Task: estimate the PBEsol ΔSCF on r2SCAN+rVV10 geometries result for an N atom (in C6H16HfN2; bonded to 2 C and Hf; accepting an H bond from O) of the adsorbed product of the step O-H* + O-Hf(NEtMe)3* → (O)2Hf(NEtMe)2* + HNEtMe (earlier: Hf(NEtMe)4 binds at O-H and loses NEtMe as HNEtMe) on surface-hydroxylated m-ZrO2(-111) (4.5 OH_br/nm²) (surface coverage 0.75 nm⁻²) (remark: its lab check passed, but had no case like this; the product may have lower forms).
Answer: binding energy Eb of the nitrogen 1s level with respect to the vacuum level of the surface without adsorbates (calibrated to one measured line) 402.43 eV

Task: estimate the PBEsol ΔSCF on r2SCAN+rVV10 geometries result for a surface N atom (bonded to 3 Si; 2.0 Å below the adsorbate-free surface's top heavy atom; N-Si 1.75 to 1.77 Å; one of 2 alike) beside intact adsorbed SiMe3(NMe2) on bare β-Si3N4 (10-10) surface (surface coverage 0.76 nm⁻²) (remark: its lab check passed, but had no case like this; a bond of the surface opens).
Answer: binding energy Eb of the nitrogen 1s level with respect to the vacuum level of the surface without adsorbates (calibrated to one measured line) 403.36 eV and N 1s binding energy shift relative to the substrate peak -0.30 eV

Q: What does PBEsol ΔSCF on r2SCAN+rVV10 geometries give for an N atom (in a molecule with no bond to the surface; bonded to H and 2 Si; accepting an H bond from O, donating an H bond to O) of intact adsorbed SiMe3(NHSiMe3) on amorphous HfO2 with 6.7 OH per nm² (coverage 0.84 per nm²) (remark: its lab check passed, but had no case like this; one small patch, and a learned potential made the glass)?
A: The binding energy Eb of the nitrogen 1s level with respect to the vacuum level of the surface without adsorbates (calibrated to one measured line) is 402.62 eV.

Q: What does r2SCAN ΔSCF on r2SCAN+rVV10 geometries give for an N atom (bonded to 2 H and C, and to Al of the surface) of intact adsorbed EtNH2 on amorphous Al2O3 with 7.2 OH per nm² (coverage 0.90 per nm²) (remark: one small patch, and a learned potential made the glass; the surface is metastable, as it has a lower form)?
A: The binding energy Eb of the nitrogen 1s level with respect to the vacuum level of the surface without adsorbates (calibrated to one measured line) is 405.99 eV.